Computed values

Ce4ThO10 (space group I4/m)
functional: DFT-r2SCAN
B/G: 2.41
vl: 6.22 km s⁻¹
transverse sound velocity: 3.21 km s⁻¹
average speed of sound: 3.60 km s⁻¹
Debye temperature: 448 K
κ_min: 1.2 W/(m·K)

BaSr3Mg2 (space group P4mm)
functional: DFT-r2SCAN
heat of formation: -0.03 eV atom⁻¹

Cs2VI6 (space group R-3m)
functional: r²SCAN+U+rVV10
shortest V–I distance: 2.77 Å
shortest Cs–I distance: 4.00 Å

TiNbSn2Sb2 (space group P4mm)
functional: DFT-r2SCAN
absorptive part ε2 of the interband dielectric function averaged from 800 to 2500 nm: 19

Cu3Co3S8 (space group R-3m)
functional: DFT-r2SCAN
mean Bader charge on copper atoms: 0.65 e
mean Bader charge on cobalt atoms: 0.81 e
mean Bader charge on sulfur atoms: -0.55 e

RbPbBiO3 (space group P2_1/m)
functional: DFT-HSE06
computed band-gap energy: 2.43 eV

K5AuAs2 (space group P6_3/mmc)
functional: r²SCAN+rVV10
density-of-states mass of conduction electrons: 0.28 m_0
effective density of states for electrons at T = 300 K: 3.8e+18 per cm³
E_CB2 − E_CB1: 0.71 eV
mh: 3.4 m_0
density of states effective mass of holes: 12 m_0
effective DOS Nv (T = 300 K): 1e+21 per cm³

NaBaAgH4 (space group P3m1)
functional: DFT-r2SCAN
avg. Bader vol. (Na): 10.0 Å³
avg. Bader vol. (Ba): 28.0 Å³
avg. Bader vol. (Ag): 24.7 Å³
avg. Bader vol. (H): 11.5 Å³

YRhIrGe2 (space group P4/nmm)
functional: DFT-r2SCAN
Re(ε) at 633 nm: -0.69
optical dielectric constant (imaginary part, 633 nm): 15

Au4Sn3 (space group I-43d)
functional: DFT-r2SCAN
volume-normalized absorption cross section of a small nanosphere in water (400–700 nm): 8.2 μm²/μm³
volume-normalized absorption cross section of a small nanosphere in water (700–1350 nm): 1.9 μm²/μm³

Sc6PtTe2 (space group P-62m)
functional: DFT-r2SCAN
mean atomic volume: 22.2 Å3/atom

Mg3Cu2 (space group R-3)
functional: DFT-r2SCAN
g(EF): 0.33 per eV per atom

Mn2GeI6 (space group P-31m)
functional: r²SCAN+U+rVV10
ΔE_hull: 0.0 meV per atom
calculated density: 5.04 g/cm3
formation energy E_f calculated with spin–orbit coupling (SOC): -0.650 eV atom⁻¹

FePt6Ag (space group P4/mmm)
functional: DFT-r2SCAN
volume-normalized absorption cross section of a small nanosphere in water (400–700 nm): 11 μm²/μm³
volume-normalized absorption cross section of a small nanosphere in water (700–1350 nm): 2.5 μm²/μm³

americium disulfide (space group P2_1/c)
functional: DFT-r2SCAN
mean Bader charge on americium atoms: 1.72 e
mean Bader charge on sulfur atoms: -0.86 e

Sc5Fe2Cu (space group I4/mcm)
functional: DFT-r2SCAN
smallest iron–iron separation d_min: 2.23 Å
shortest Sc–Fe distance: 2.72 Å
shortest Sc–Cu distance: 2.88 Å